Calculated properties

| Formula | Functional | Remark | Result |
|---|---|---|---|
| [1-210](10-15) symmetric tilt GB (tilt axis, then GB plane) in hcp Ti | r2SCAN | this method missed its lab check | grain boundary energy 0.903 J/m²; excess volume per area 0.00 Å |
| (60-61) TB in WC-type TaN | PBEsol | not checked against measurements; a lower structure may exist | grain boundary energy 2.440 J/m² |